Calculated properties

When HgF2 [Fm-3m] is calculated with the Bethe-Salpeter equation (on r2SCAN's bands), the BSE binding energy of the lowest singlet exciton is 0.392 eV and the singlet–triplet energy gap ΔE_ST is 58.0 meV.